Calculated properties

Co3 Er1 Si2 [Imma]; r2SCAN meta-GGA; bulk modulus: 188 GPa